Computed values

r2SCAN run on VIr/CdTe(001) Schottky junction finished: interface energy = 1.55 J/m²
r2SCAN run on PtGa2/diamond(111) Schottky junction finished: interface energy = 3.33 J/m²
r2SCAN run on VB2 on GaN(0001) finished: interface energy = 2.26 J/m²
r2SCAN run on AuCu3 on CdSe(0001) finished: interface energy = 0.82 J/m²
r2SCAN run on Pt3In/SiGe(110) Schottky junction finished: interface energy = -1.30 J/m²
r2SCAN run on Cr/diamond(100) Schottky junction finished: interface energy = 3.97 J/m²
r2SCAN run on V3Pd/3C-SiC(100) Schottky junction finished: interface energy = 1.70 J/m²
r2SCAN run on HfPd3/AlGaAs2(001) Schottky junction finished: interface energy = 1.18 J/m²